{"compound": "(001) surface of CuCl2", "system": "reaction Cu* + 2 Cl* + NMe3(g) → Cu vacancy + CuCl2(NMe3)(g) at a top Cu atom (originally bonded to 4 Cl), 1.67 nm² cell", "method": "rev-vdW-DF2//r2SCAN+rVV10", "remark": "not checked against measurements; a lower magnetic state may exist; its electronic state is in doubt", "overall reaction energy per atom removed [eV]": 1.53}
{"compound": "fluorinated α-Al2O3(0001) with 15.3 F/nm²", "system": "reaction Al* + 3 F* + H2O(g) → Al vacancy + AlF2(OH)(g) + HF(g) at a top Al atom (originally bonded to 3 O and 3 F), 1.37 nm² cell", "method": "r2SCAN+rVV10", "remark": "this method missed its lab check on which materials etch", "overall reaction energy per atom removed [eV]": 5.31}